Calculated properties

formula & symmetry & case & theory & remark & E_surf [J/m^2] \\
\hline
(001) orthorhombic calcium magnesium germanide CaMgGe surface & Pnma & thickness t = 16.6 Å & MS-B86bl & doubtful: it includes the strain energy of another functional's geometry & 0.83 \\
(11-20) rhombohedral vanadium iridium carbide V2IrC surface & R3m & thickness t = 4.2 Å & SevenNet-0 (machine-learned potential) & - & 3.03 \\
(001) monoclinic ruthenium silicide Ru2Si surface & C2/m & thickness t = 16.2 Å & PET-OMAD-S (machine-learned potential) & - & 2.55 \\
(11-20) rhombohedral Hg4ZnSe2Te3 surface & R3m & thickness t = 6.6 Å & DFT-HSE06 & doubtful: it includes the strain energy of another functional's geometry & 0.13 \\
(10-10) trigonal rubidium sodium rhodium chloride Rb2NaRhCl6 surface & P-3m1 & thickness t = 18.0 Å & mBEEF & doubtful: it includes the strain energy of another functional's geometry & 0.14 \\
(11-20) hexagonal intermetallic CaHg2 surface & P6/mmm & thickness t = 9.8 Å & DFT-PBEsol & - & 0.85 \\
(110) tetragonal intermetallic Y2ZnAl surface & P4/mmm & thickness t = 5.0 Å & SevenNet-l3i5 (machine-learned potential) & - & 0.81 \\
MgCuP & F-43m & (110) surface, 8.2 Å film & DFT-PBEsol & - & 0.81 \\
(100) orthorhombic tantalum gallium carbide Ta4Ga2C surface & Pbam & thickness t = 3.6 Å & DFT-r2SCAN & - & 2.51 \\
Mg2GeO4 & Fddd & (001) surface, 5.4 Å film & DFT-r2SCAN & - & 1.08 \\
(110) tetragonal intermetallic Pt3Pd2 surface & I4/mmm & thickness t = 5.8 Å & EAM (force field) & - & 2.04 \\
(11-20) rhombohedral cesium beryllium phosphide Cs4BeP2 surface & R-3m & thickness t = 6.0 Å & DFT-HSE06 & - & 0.15 \\
(001) tetragonal intermetallic TiV surface & P4/nmm & thickness t = 6.4 Å & r²SCAN+D3(BJ) & - & 1.92 \\
(100) orthorhombic intermetallic AgCu2Al surface & Pmmn & thickness t = 8.6 Å & HSEsol & doubtful: it includes the strain energy of another functional's geometry & 1.37 \\
(10-10) hexagonal intermetallic MoCo2 surface & P63/mmc & thickness t = 8.0 Å & DFT-HSE06 & doubtful: it includes the strain energy of another functional's geometry & -0.04 \\
(0001) hcp Ca surface & P63/mmc & thickness t = 19.2 Å & MEAM (force field) & - & 0.35 \\
(11-20) rhombohedral LaYGeSe surface & R3m & thickness t = 8.4 Å & PET-MAD-S 1.6 (machine-learned potential) & - & 1.16 \\
(10-11) rhombohedral intermetallic FePt4 surface & R-3m & thickness t = 4.7 Å & MACE-MPA-0 (machine-learned potential) & - & 1.89 \\
(001) cubic intermetallic VAl12 surface & Im-3 & thickness t = 3.8 Å & DFT-r2SCAN & - & 1.19 \\
InGa3Al2N6 & P31m & (10-10) surface, 14.5 Å film & r²SCAN+rVV10 & - & 2.37 \\
Ru4CuAl5 & P4/mmm & (101) surface, 11.8 Å film & BEEF-vdW & doubtful: it includes the strain energy of another functional's geometry & 2.62 \\
(110) L21 TmPd2Sn surface & - & thickness t = 4.7 Å & DFT-PBEsol & - & 0.87 \\
(100) orthorhombic molybdenum cobalt silicide Mo2Co3Si4 surface & Imm2 & thickness t = 7.7 Å & DFT-r2SCAN & - & 2.23 \\
(001) monoclinic intermetallic LaRuSn surface & C2/m & thickness t = 19.9 Å & BLYP & doubtful: it includes the strain energy of another functional's geometry & 0.56 \\